Simulation summary

r2SCAN meta-GGA gives Sb substituting for P in B3 aluminum phosphide (neutral charge state) an on-site force constant of Sb (in any direction) of 12.3 eV/Å².

HSE06 hybrid DFT predicts that Sb substituting for In in bixbyite indium oxide [Ia-3] (indium site of S6 point symmetry, defect with charge +2 e) has an on-site force constant of Sb (softest direction) of 28.2 eV/Å², an on-site force constant of Sb (intermediate direction) of 38.5 eV/Å² and an on-site force constant of Sb (stiffest direction) of 38.5 eV/Å².

HSE06 hybrid DFT gives Sb on Si's site in zinc-blende GeSi [F-43m] (ordered model, charge +1) an on-site force constant of Sb (in any direction) of 12.5 eV/Å².

DFT (PBEsol) predicts that Sb substituting for Zn in zinc oxide (ZnO) (defect charge of +3) has an on-site force constant of Sb (softest direction) of 29.7 eV/Å², an on-site force constant of Sb (intermediate direction) of 35.7 eV/Å² and an on-site force constant of Sb (stiffest direction) of 35.7 eV/Å².